Calculated properties

crystal & case & method & IP [eV] \\
\hline
SrSnP (strontium tin phosphide) & (001)-oriented film, approximately 9 Å thick, indexed in the ordered unit cell, with In on the outermost Sn sites & HSEsol & 5.0 \\